Calculated properties

Task: estimate the r2SCAN+rVV10 result for the ligand transfer O* + SF4 → O-SF3* + F*, which hands F to a top La atom (originally bonded to 6 O) on clean (0001) face of hexagonal-phase La₂O₃ (1.20 nm^2 surface supercell).
Answer: r(F-La) at the TS, bond formed 2.53 Å, r(S-O) at the TS, bond formed 1.68 Å, S-F separation at the saddle point (bond broken in the reaction) 1.93 Å and lower bound on the imaginary frequency of the transition state 49 cm-1